Computed values

## 4H-SiC, diffusion of silicon-site selenium via silicon vacancies, path: the lowest for long-range travel within one plane, charge -2
PBEsol results
remark: not checked against measurements
activation energy for migration: 5.22 eV

## MoSi2 (I4/mmm, no. 139), vacancy-assisted silver migration, substitutional on the Mo site, paired with V_Mo
r2SCAN results
remark: not checked against measurements; an upper bound; activation energies built on it missed their lab check
activation energy for migration within the (001) plane: 6.45 eV
Em (3D), upper bound: 7.56 eV

## Al3Os2 (I4/mmm, no. 139), vacant osmium site
r2SCAN results
remark: this method missed its lab check on diffusion in compounds; a lower path may exist; uses lower magnetic states in which it wasn't relaxed
migration barrier in the basal plane: 2.53 eV
Q⊥c (formation plus migration), stoichiometric crystal at 300 °C: 4.39 eV

## AlRu (Pm-3m, no. 221), vacancy-assisted platinum migration, substitutional on the Al site, paired with V_Al
RPBE on r2SCAN geometries results
remark: not checked against measurements; a lower, disordered structure isn't counted; a structure wasn't relaxed in its final electronic state; an upper bound; activation energies built on it missed their lab check
Em (3D): 3.21 eV
peak energy of the highest impurity–vacancy exchange step, measured from the most strongly bound impurity–vacancy pair: 1.38 eV

## α-quartz SiO2, interstitial potassium (K_i) diffusion, path: the lowest for long-range travel along one line, charge +1
HSE06 results
remark: not checked against measurements
activation energy for migration: 0.02 eV

## diffusion of the Al self-interstitial along the coincidence interface of Al-terminated θ-CuAl2(001) with two sheets of graphene, matched at 3:20 surface cells, rotated by 15°, graphene strained by 3.5% and -0.4%
RPBE+D4 results
remark: the same calculation in r2SCAN missed its lab check; an idealized interface; its dispersion energy is unsure
activation energy for migration along [010]: 0.44 eV
activation energy for migration along [-100]: 0.44 eV

## Ru_ad on hcp Ru(0001), unreconstructed surface, larger 150-site supercell
PBEsol results
remark: the same calculation in r2SCAN missed its lab check
hopping barrier: 0.70 eV

## CaSi2 (R-3m, no. 166), Ca_Si-V_Si pair
RPBE results
remark: the same calculation in r2SCAN missed its lab check on diffusion in compounds; a lower path may exist
migration barrier in the basal plane: 2.38 eV
Q⊥c (formation plus migration), stoichiometric crystal at 300 °C: 4.83 eV

## diffusion of the Ti vacancy in bulk C54 TiSi2
RPBE results
remark: the same calculation in r2SCAN missed its lab check
diffusion barrier: 3.57 eV

## Nb2N (P-31m), Al migration by the vacancy mechanism, on Nb's site, paired with a vacancy of Nb
HSE06 on r2SCAN geometries results
remark: not checked against measurements; a hybrid on so coarse a k-mesh is unreliable in a metal; activation energies built on it missed their lab check
activation energy for migration within the (001) plane: 3.17 eV

## wurtzite GaN, interstitial boron (B_i) diffusion, path: the lowest for long-range travel within one plane, charge +1
PBEsol results
remark: not checked against measurements
activation energy for migration: 1.07 eV

## B31 NiSi, interstitial helium (He_i) diffusion, path: the lowest for long-range travel along one line
r2SCAN results
remark: not checked against measurements
activation energy for migration: 0.88 eV
pressure derivative of the migration barrier, dE_m/dP: 3.9 Å³
dE_m/dε for in-plane biaxial strain, (001) plane (ε > 0 in tension): -14 meV/%
strain derivative of the migration barrier for uniaxial stress along [100] (tensile strain positive): -17 meV/%